Computed values

RuO<sub>4</sub> (C2/c), at 6 GPa by r2SCAN+D3(BJ) -> conduction-band effective mass 3.04 mₑ
W<sub>2</sub>Mo<sub>2</sub>S<sub>3</sub>Se<sub>5</sub> (Pm), -1.2% biaxial strain in the (001) plane by GFN1-xTB (tight binding) -> conduction-band effective mass 0.74 mₑ
Ga5AlP5As (Cm), -0.5% biaxial strain in the (001) plane by vdW-DF2 (remark: doubtful) -> conduction-band effective mass 0.28 mₑ
NaCl-type RbH, -0.75% biaxial strain in the (001) plane by r2SCAN (remark: doubtful: the differences between the cells may be largely numerical noise or rounding) -> conduction-band effective mass 0.48 mₑ
WMoS4 (P-6m2), -1.2% biaxial strain in the (0001) plane by vdW-DF (remark: doubtful) -> conduction-band effective mass 0.79 mₑ
ScGaO3 (R32), on the lattice of ScAlO3 by PBE -> conduction-band effective mass 0.49 mₑ
ilmenite-type MgSnO<sub>3</sub> (R-3), at 2.5 GPa by LDA -> conduction-band effective mass 0.29 mₑ
WMoS3Se (P3m1), -1% biaxial strain in the (0001) plane by GFN1-xTB (tight binding) -> conduction-band effective mass 0.94 mₑ